First-principles data

Q: What does PET-OMat-S (machine-learned potential) give for trigonal Y3Sc2GaN6 (P3m1)?
A: The ΔEf is -1.49 eV atom⁻¹.

Q: What does MACE-MPA-0 (machine-learned potential) give for rhombohedral SrSc2ZrO6 (R32)?
A: The ΔEf is -3.34 eV atom⁻¹.

Task: estimate the revPBE+SOC result for tetragonal WRu (P4/mmm).
Answer: calculated electronic band gap 0.00 eV
When WRu (phase not stated) is measured, the band gap is 0 eV (a metal, no gap).

Q: What does MACE-MPA-0+D3(BJ) (machine-learned potential) give for tetragonal HfO2 (+1.2% uniaxial strain along [001])?
A: The total energy per atom referenced to zero strain is 1.386 meV/atom and the uniaxial normal stress (compression negative) is 3.235 GPa.

Task: estimate the PBE result for orthorhombic CaCdSSe (Pmm2).
Answer: ΔEf -1.20 eV atom⁻¹

Q: What does revPBE+D3(BJ) give for LaBiAl2O6 (R32) (+0.75% biaxial strain in the (0001) plane)?
A: The calculated minimum direct band gap is 2.443 eV.

Q: What does r²SCAN+rVV10 give for HCrO2 (I4/m) (remark: doubtful: it includes the strain energy of another functional's geometry)?
A: The energy difference ΔE with respect to the Cmcm phase is 64.21 meV/atom.

Q: What does r²SCAN give for orthorhombic HfPtSi2 (Pmc21) (-3.6% biaxial strain in the (010) plane, other dimensions held) (remark: doubtful)?
A: The total energy per atom referenced to zero strain is 43.86 meV/atom.

Q: What does B3LYP give for LaLuO3 (P3m1) (on the lattice of YLuO3)?
A: The calculated electronic band gap is 6.12 eV.
Experiment gives unstrained LaLuO3 (perovskite, Pnma) an optical gap of 5.6 eV.

Task: estimate the SevenNet-0 (machine-learned potential) result for trigonal Hf3Mo3C2N4 (P-3m1) (remark: without LO-TO splitting).
Answer: ω_max(Γ) 588 cm^-1

Q: What does PET-OMat-S (machine-learned potential) give for LiCd2 (P6/mmm) (on the lattice of LiAg2) (remark: without LO-TO splitting)?
A: The ω_max(Γ) is 262 cm^-1.

Task: estimate the HSE06 result for orthorhombic BaHfTi2O7 (Imma).
Answer: calculated minimum direct band gap 4.069 eV